## Ca2CdTeO6 (Fm-3m)
DFT-PBEsol results
formation energy: -1.85 eV/atom

## In3AsSb2 (Imm2)
DFT (LDA) results
remark: doubtful: it includes the strain energy of another functional's geometry
formation energy: -0.11 eV/atom

## IrSi2 (Pnnm)
r²SCAN+rVV10 results
formation energy: -0.40 eV/atom

## Mo4NbW (Cmm2)
PET-OMAD-S (machine-learned potential) results
formation energy: -0.02 eV/atom